- gaseous CoCp(PH3), name: (cyclopentadienyl)(phosphine)cobalt: CCSD(T)//ωB97X-D3(BJ) (remark: not checked against measurements; spin-contaminated) AEA -0.17 eV, first VDE of the corresponding monoanion 0.20 eV
- gaseous Sn(dmae)2, name: bis(2-dimethylaminoethoxo)tin: B2GP-PLYP-D3(BJ)//ωB97X-D3(BJ) (remark: not checked against measurements; the ion is at best metastable) adiabatic electron affinity (rearranged anion) -0.45 eV, VDE (rearranged anion) 1.20 eV
- gaseous GaCl(iPr-amd), name: chloro(N,N'-diisopropylacetamidinato)gallium: ωB97M-V//ωB97X-D3(BJ) (remark: not checked against measurements) AEA 1.90 eV